Simulation summary

We ran PBEsol on tetragonal Sc3Cu4 [#139] (ε_biax = +0.8% in the (001) plane) and found that its density of states within about 0.2 eV of the Fermi energy is 0.725 states/eV per atom, its spin polarization around the Fermi energy is 37.67 %, its maximum spin magnetic moment on a single atom is 0.204 Bohr magnetons, its E(ε) − E(0) is 0.807 meV atom⁻¹ and its half-trace of the in-plane stress tensor (compression negative) is 0.932 GPa.